Computed values

| crystal | symmetry | system | theory | E(compound) − E(competing-phase mixture) in DFT-PBE [meV per atom] |
|---|---|---|---|---|
| ScAlO3 perovskite | - | compare: mixture | PBE against the same mixture | 31 |
| Zr3Sn2C2 | P-3m1, trigonal | compare: mixture | PBE against the same mixture | 35 |
| Rh3PbB | Pm-3m, cubic | compare: mixture | PBE against the same mixture | 39 |